{"compound": "PdS2", "space_group": "#61", "system": "uniaxial [001] strain of -3%, laterally clamped", "method": "PBE+D3(BJ)", "near-Fermi-level density of states (DOS, window half-width ≈ 0.4 eV) [states/eV per atom]": 0.245}
{"compound": "ordered Zr0.5Ti0.5Si", "space_group": "#31", "system": "-0.5% biaxial strain parallel to (001)", "method": "DFT-PBEsol", "atomic volume [Å^3/atom]": 15.8}
{"compound": "WTe2", "system": "sheet, uniaxial ε = -1.5% along the shortest lattice translation", "method": "HSE06@PBE", "remark": "doubtful: the step to a band edge, which was taken from another method's bands, may not hold here", "VBM depth below vacuum [eV]": 4.81}
{"compound": "PbSnO3", "space_group": "#87", "method": "PBEsol+U", "conduction-band effective mass [mₑ]": 0.51}
{"compound": "SnSi5C6", "space_group": "C2", "system": "+2.4% biaxial strain in the (100) plane", "method": "DFT-PBEsol", "calculated minimum direct band gap [eV]": 1.358}
{"compound": "CaF2", "space_group": "Pmc21", "method": "DFT-PBE", "density [g/cc]": 2.944, "mean nearest-neighbour (NN) spacing [Å]": 2.285, "cell parameter a [Å]": 3.538, "b [Å]": 4.164, "unit cell dimension c [Å]": 5.979, "shortest Ca–X distance (X any atom) [Å]": 2.219, "observed": "CaF2 (cubic, Fm-3m): density 3.18 g/cm³ (293 K)"}
{"compound": "KFe2S6", "space_group": "Fd-3m", "method": "MACE-MPA-0 (machine-learned potential)", "remark": "not the ground state", "longitudinal wave velocity of the polycrystalline aggregate [km/s]": 4.359, "transverse acoustic velocity v_T in polycrystalline form [km/s]": 1.626, "Debye temperature (elastic) [K]": 202.0}
{"compound": "ordered Hf0.5Ti0.5O", "space_group": "#150", "method": "DFT (LDA)", "near-Fermi-level density of states (DOS, window half-width ≈ 0.4 eV) [states/eV per atom]": 0.148}
{"compound": "Mn3CuN", "space_group": "#115", "method": "AM05", "near-Fermi-level density of states (DOS, window half-width ≈ 0.4 eV) [states/eV per atom]": 0.856, "maximum local spin moment [Bohr magnetons]": 2.446, "observed": "Mn3CuN (tetragonal, P4/mmm): ordered moment 1.12 μB (for Mn, Mn III site, approximate)"}
{"compound": "beta-Ge3N4", "space_group": "#176", "method": "DFT-PBE", "remark": "doubtful", "reciprocal of the direction-averaged inverse hole effective mass [mₑ]": 6.364}
{"compound": "Cd2V3NiO8", "space_group": "P-1", "method": "PBE+U", "atomic volume [Å^3/atom]": 12.2}
{"compound": "Na2Ti4Cr2O13", "space_group": "#12", "method": "PBE+U", "maximum local spin moment [Bohr magnetons]": 2.380}
{"compound": "ordered SnZr0.5Ti0.5O3", "space_group": "#99", "method": "rSCAN", "reciprocal of the direction-averaged inverse hole effective mass [mₑ]": 0.515}
{"compound": "Zr2HfN3", "space_group": "#164", "method": "DFT (r2SCAN)", "calculated band gap [eV]": 0.00}
{"compound": "Al2PdAu", "space_group": "Fm-3m", "method": "DFT (LDA)", "c44 [GPa]": 67.48}
{"compound": "TiBiFe2O6", "space_group": "#146", "method": "DFT-PBEsol", "remark": "doubtful: it includes the strain energy of another functional's geometry", "E_form [eV per atom]": -1.69}